Simulation summary

Sn3GeO4 [C2/m] (at 4.5 GPa) was studied in GLLB-SC (remark: doubtful), where its hole mass (harmonic mean over directions) equals 1.328 m_e.
Within PBE+rVV10L, silver [I4/mmm] is found to have a density of states within about 0.2 eV of the Fermi level of 0.269 states/eV per atom and a mean Fermi velocity of 14.12 10⁵ m/s.
Within rev-vdW-DF2, ordered Cd0.5Zn0.5GeO2 [Cm] is found to have a density of 6.285 g/cm³, a mean distance to the nearest neighbour of 1.936 Å, a lattice constant a of 4.782 Å, a lattice constant b of 4.420 Å, a lattice constant c of 9.677 Å and a β of the conventional cell of 90.47 °.
Within PBE, CrFeHoSi2 [Pbcm] is found to have a volume of 15.0 Å³/atom.
ferberite (iron tungstate) (magnetic moments reversed on every other (001) plane) was studied in PBEsol, where its net moment equals 0.00 μB/atom.
Within PBE, ordered RuCl1.5Br1.5 [Amm2] (+1.6% isotropic strain within the (001) plane) is found to have a computed band gap of 0.00 eV.
Sn2RuPdLa [I-4m2] was studied in PBE, where its density of states within about 0.2 eV of the Fermi level equals 0.739 states/eV per atom.
Pd3TeSe5 [P3m1] was studied in optB88-vdW, where its density of states within about 0.2 eV of the Fermi level equals 0.437 states/eV per atom.
cubic lithium bismuthide [Fm-3m] (-2.25% strain applied along the [111] axis) was studied in PBEsol, where its lowest optical phonon at the zone centre (negative if imaginary) equals 169.8 cm⁻¹.
Within PBEsol, ordered AlP0.5As0.5 [R-3m] is found to have a density of 3.910 g/cm³, a mean distance to the nearest neighbour of 2.547 Å, a lattice constant a of 3.606 Å, a lattice constant c of 18.08 Å and a mean distance from the As site to its 6 nearest neighbours of 2.620 Å.
anatase-type zirconium dioxide [I41/amd] (+3% [001] uniaxial strain, lateral dimensions fixed) was studied in rigid-ion Morse (force field), where its energy relative to the unstrained cell equals 8.978 meV/atom and its uniaxial stress, positive in tension equals 6.667 GPa.
Within PBEsol, Ni3K2SbO8 [R-3m] is found to have a net moment of 0.21 μB/atom.